Calculated properties

At the DFT (r2SCAN) level, the yttrium gold tin sulfide YAuSnS₃ (Cmcm, No. 63) shows a valence-band separation E_v1 − E_v2 of 0.46 eV.

According to DFT (r2SCAN), YS₂H (P2₁/m, No. 11) has a valence-band separation E_v1 − E_v2 of 0.11 eV.

At the r2SCAN+rVV10 level, RbTlAl2Cl8 (R-3) shows a valence-band separation E_v1 − E_v2 of 0.31 eV.

At the DFT (r2SCAN) level, the thallium silver magnesium sulfide TlAgMg₂S₄ (I4̄2m, No. 121) shows a valence-band separation E_v1 − E_v2 of 0.00 eV.

At the DFT (r2SCAN) level, Ca₇H₁₂I₂ (P6̄, No. 174) shows a valence-band separation E_v1 − E_v2 of 0.03 eV.

According to r2SCAN+rVV10, PbTl₂Br₂F₂ (I4/mmm, No. 139) has a valence-band separation E_v1 − E_v2 of 1.80 eV.

At the DFT (r2SCAN) level, ZnLiAsO₄ (R3, No. 146) shows a valence-band separation E_v1 − E_v2 of 0.01 eV.

According to DFT (r2SCAN), BaAg2HfF8 (P2/m) has a valence-band separation E_v1 − E_v2 of 0.29 eV.

At the r2SCAN+rVV10 level, the magnesium cadmium selenide MgCd₂Se₃ (Imm2, No. 44) shows a valence-band separation E_v1 − E_v2 of 0.00 eV.

At the DFT (r2SCAN) level, Na₈Si₇O₁₈ (R3̄m, No. 166) shows a valence-band separation E_v1 − E_v2 of 0.00 eV.

At the DFT (r2SCAN) level, the scandium silver antimonide Sc₃Ag₃Sb₄ (I4̄3d, No. 220) shows a valence-band separation E_v1 − E_v2 of 0.00 eV.

According to DFT (r2SCAN), Ba₃GeO₅ (R3m, No. 160) has a valence-band separation E_v1 − E_v2 of 0.00 eV.

At the r2SCAN+rVV10 level, C₁₄H₁₂O₈S₄ (P1̄, No. 2) shows a valence-band separation E_v1 − E_v2 of 2.00 eV.

According to r2SCAN+rVV10, C₁₂H₁₂N₂O₃ (P1̄, No. 2) has a valence-band separation E_v1 − E_v2 of 0.05 eV.

According to r2SCAN+rVV10, the rubidium lutetium sulfide RbLuS₂ (R3̄m, No. 166) has a valence-band separation E_v1 − E_v2 of 0.00 eV.

According to r2SCAN+rVV10, C26H36N2O4 (P-1) has a valence-band separation E_v1 − E_v2 of 0.03 eV.

According to r2SCAN+rVV10, C₅H₉NS₂ (P1̄, No. 2) has a valence-band separation E_v1 − E_v2 of 0.12 eV.

According to r2SCAN+rVV10, the cadmium sulfide CdS (I4/m, No. 87) has a valence-band separation E_v1 − E_v2 of 0.26 eV.

At the DFT (r2SCAN) level, the lithium arsenide Li₃As₁₁ (Cm, No. 8) shows a valence-band separation E_v1 − E_v2 of 0.44 eV.

According to DFT (r2SCAN), BaZrN2 (I-42d) has a valence-band separation E_v1 − E_v2 of 0.00 eV.

According to r2SCAN+rVV10, AuTl₂AsBr₆ (P1, No. 1) has a valence-band separation E_v1 − E_v2 of 0.56 eV.

At the r2SCAN+rVV10 level, C₁₇H₁₉ClO (P1̄, No. 2) shows a valence-band separation E_v1 − E_v2 of 0.00 eV.

According to DFT (r2SCAN), the sodium indium fluoride NaIn₃F₆ (Fm3̄m, No. 225) has a valence-band separation E_v1 − E_v2 of 0.03 eV.

At the DFT (r2SCAN) level, Li2GeSeS2 (Cmc21) shows a valence-band separation E_v1 − E_v2 of 0.11 eV.